Calculated properties

r²SCAN run on LiMnO₄ (lithium permanganate) (Cmcm, #63), Cr_{Mn} defect, 16.7% Cr-doped (remark: doubtful) finished: calculated widest gap near the Fermi level = 1.150 eV
TM run on PbO₂ (lead(IV) oxide) (Pnma, #62) (remark: doubtful: the average over energy may be far from the value at the Fermi level itself, and can even change the other way) finished: density of states within about 0.4 eV of the Fermi level = 0.569 states/eV per atom